First-principles data

[DFT-HSE06] ZnO [P3m1]: calculated band gap = 2.42 eV; vs measured: ZnO (wurtzite, P63mc): band gap = 3.2 eV
[DFT-HSE06] NiC4N6 [P42/mnm, no. 136]: calculated band gap = 4.34 eV
[DFT-HSE06] BaSiP2 [I-42d, no. 122]: calculated band gap = 1.41 eV
[DFT-r2SCAN] Cu31S16 [P1, no. 1]: calculated band gap = 0.00 eV